[PET-OMat-S (machine-learned potential)] monoclinic MnMg₂BaSe₄ (space group P2₁/m, no. 11), V_Ba⁰, 32-atom cell, from the pure elements: E_f = 4.41 eV
[r²SCAN+rVV10] monoclinic Co₃Ir₃Mo₂ (space group Pm, no. 6), Co_Ir⁰ (site 1 of 3), 32-atom cell, from the pure elements (remark: doubtful: it includes the strain energy of another functional's geometry): E_f = 0.88 eV
[r²SCAN] rock-salt stannous selenide (space group Fm3̄m, no. 225), Liᵢ⁰, 32-atom cell, Sn-rich (remark: doubtful): E_f = -0.55 eV
[r²SCAN] cubic Zn₂TiO₄ (dizinc titanate) (space group Fd3̄m, no. 227), Ti_Zn⁰, 28-atom cell, from the pure elements: E_f = -1.74 eV
[PBEsol] rhombohedral CuK₃C₄N₄ (space group R3c, no. 161), Liᵢ⁰, 24-atom cell, from the pure elements: E_f = 0.85 eV
[SG4] Sr4PtAg (space group P4/mmm), neutral Pt interstitial, 24-atom cell, from the pure elements (remark: doubtful: it includes the strain energy of another functional's geometry): E_f = -1.50 eV
[HSE06] Pb3CdSe3Te (space group R3m), neutral Pb-on-Te antisite, 32-atom cell, from the pure elements (remark: doubtful: it includes the strain energy of another functional's geometry): E_f = 2.60 eV
[PBEsol] orthorhombic Ti₂Mg₂CaO₇ (space group Imm2, no. 44), V_Ti⁰, 24-atom cell, from the pure elements: E_f = 14.75 eV
[r²SCAN] hexagonal La₅Sb₃Br (space group P6₃/mcm, no. 193), V_Br⁰, 36-atom cell, from the pure elements: E_f = 3.53 eV
[optPBE-vdW] tetragonal Ni₄Co₃W (space group I4/mmm, no. 139), Hᵢ⁰, 32-atom cell, from the pure elements (remark: doubtful: it includes the strain energy of another functional's geometry): E_f = 0.37 eV
[TM] tetragonal Ca₈Sb₅Te (space group I4̄, no. 82), V_Sb⁰ (site 1 of 2), 28-atom cell, from the pure elements (remark: doubtful: it includes the strain energy of another functional's geometry): E_f = 1.68 eV
[PBEsol] rhombohedral InTi₂S (space group R3m, no. 160), V_In⁰, 28-atom cell, from the pure elements: E_f = 2.48 eV
[r²SCAN] monoclinic ordered Ge₀.₁₂₅Si₀.₈₇₅ (space group P2/c, no. 13), V_Si⁰ (site 2 of 4), 32-atom cell, Si-rich: E_f = 3.88 eV
[PBEsol] Ca2IrCuN (space group P4/mmm), neutral Cu vacancy, 30-atom cell, from the pure elements: E_f = -0.12 eV
[r²SCAN] Ga2NP (space group P-4m2), neutral N vacancy, 32-atom cell, from the pure elements: E_f = 3.15 eV
[r²SCAN] monoclinic ZrMnLi₂Se₄ (space group P2/m, no. 10), V_Zr⁰, 32-atom cell, from the pure elements (remark: not the ground state): E_f = 5.92 eV
[PBEsol] tetragonal CuSr₂Ba₂ (space group P4/mmm, no. 123), Cuᵢ⁰, 30-atom cell, from the pure elements: E_f = 0.32 eV
[r²SCAN+rVV10] cubic Mn₄NbZr (space group F4̄3m, no. 216), V_Nb⁰, 24-atom cell, from the pure elements: E_f = 4.09 eV
[MACE-MPA-0 (machine-learned potential)] In4Ga2AlP7 (space group Cm), neutral Al-on-P antisite (site 3 of 7), 42-atom cell, from the pure elements: E_f = 1.58 eV
[PBEsol] hexagonal GaAuTi₄C₂ (space group P6̄m2, no. 187), V_Ti⁰ (site 2 of 2), 32-atom cell, from the pure elements: E_f = 4.70 eV
[HSE06] InGeS3, neutral In vacancy in a sheet, 30-atom cell, from the pure elements (remark: doubtful: it includes the strain energy of another functional's geometry): E_f = 1.94 eV
[AM05] tetragonal Au₂RuZr (space group P4/mmm, no. 123), Nᵢ⁰, 32-atom cell, from the pure elements (remark: doubtful: it includes the strain energy of another functional's geometry): E_f = 0.57 eV
[HSE06] monoclinic SnCrRbSe₄ (space group Pm, no. 6), V_Se⁰ (site 2 of 4), 28-atom cell, from the pure elements (remark: doubtful: it includes the strain energy of another functional's geometry): E_f = 1.89 eV
[SevenNet-0 (machine-learned potential)] Hf3TiO8 (space group P-43m), neutral Hf interstitial, 24-atom cell, from the pure elements: E_f = 3.69 eV